Computed values

## bulk BAs (F-43m) in which 1.56% of the boron sites are occupied by germanium (impurity density 5.7×10²⁰ cm⁻³), periodic array of neutral dopants, at the undoped r2SCAN lattice, no spin-orbit coupling
HSE06 on r2SCAN geometries results
remark: not checked against measurements
Fermi level above the conduction band edge: 0.172 eV

## Si(100)-(2×1) with the dangling bond of each dimer atom saturated by H, band of the rock of CH3 bonded to C (mixed with the C-C stretch of CH3 bonded to C; the 3rd highest in wavenumber of 5 such; 5 modes per cell) at the reacting site after the step Si-H* + Mo(NtBu)2(NMe2)2 → Si-Mo(NtBu)2(NMe2)* + HNMe2, 1.2 nm² cell
r2SCAN+rVV10 results
remark: the product may have lower forms
harmonic wavenumber of the band's lowest mode: 920 cm-1
harmonic wavenumber of the band's highest mode: 956 cm-1

## 4H-SiC, point defect Re_Si, 4H polytype, charge +1, spin 1, on the quasi-cubic site of Si, about C3v symmetry, nucleus: Si with 4 C at 1.88 to 1.90 Å, 3.16 Å from the atom with the most spin, mean of 9 alike
PBEsol on HSE06 geometries results
remark: the isotropic part lacks core polarization
isotropic ²⁹Si hyperfine coupling a: -26.7 MHz
axial ²⁹Si hyperfine coupling b (A∥ = a + 2b): -2.24 MHz

## interstitial C near the interface of SiO2 on 4H-SiC(1-100), 0.6 Å into the amorphous SiO2 from interface 2, bonded to 1 O + 1 Si at charge +2, bonded to 3 Si at charge -2
DFT-HSE06 results
remark: one site in one model; its rebonding leaves an atom further out short of a bond; the defect moves or rebonds away from this site
net spin moment (charge state -2): 0.00 μB
length of the C atom's shortest bond, to Si (charge state -2): 1.754 Å
intrinsic atomic orbital (IAO) charge of the C atom (charge state -2): -1.26 e

## amorphous form of InGaZnO4, Ga atom (bonded to 4 O; 3.24 Å from the defect) at an O vacancy with one H 4.2 Å away (charge -1; as H on metal; the missing O was bonded to 2 In, 1 Ga and 1 Zn; the metals nearest to the vacant site are In at 1.6 Å, In at 2.0 Å, Zn at 2.2 Å, Ga at 3.3 Å and Ga at 3.4 Å)
HSE06 on r2SCAN geometries results
remark: such values missed their lab check; a learned potential made the glass; metals trap two of the electrons, and in HSE06 such forms are almost never as stable as charge +1
quadrupole coupling C_Q of ⁷¹Ga: 26.0 MHz

## short-circuited ZrN(001)/Hf0.5Zr0.5O2(001)/ZrN(001) heterostructure with Hf0.5Zr0.5O2 in the polar orthorhombic phase (Pca2_1), 8 cation planes thick, ordered alloy, rock-salt ZrN strained to fit the film, abrupt single-domain model, polarization counted from cubic fluorite, planes counted from the interface that the polarization points away from
r2SCAN+rVV10 results
remark: not checked against measurements
out-of-plane polar cation-anion offset in cation plane 2: 0.35 Å
out-of-plane polar cation-anion offset in cation plane 3: 0.28 Å
out-of-plane polar cation-anion offset in cation plane 4: 0.29 Å
out-of-plane polar cation-anion offset in cation plane 5: 0.29 Å
out-of-plane polar cation-anion offset in cation plane 6: 0.28 Å
out-of-plane polar cation-anion offset in cation plane 7: 0.28 Å

## rock salt Al0.75Sc0.25N with Zn on 2.08% of the cation sites and Zr on 2.08% of the cation sites, stress-free, one quasi-random Al34Sc12ZrZnN48 cell
DFT (LDA) results
remark: not checked against measurements
lattice constant a: 4.157 Å

## AlH3(N(CH3)3)* → AlH2(N(CH3)3)* + H* on Ru(0001) precovered with 11.8 F per nm², 1.02 nm² cell
RPBE//rev-vdW-DF2 results
remark: an adsorbed state may be short-lived; it may split as it lands; the saddle has no imaginary mode on a rigid slab; the saddle is mainly another motion than the bond's breaking
activation barrier from the adsorbed reactant: 0.00 eV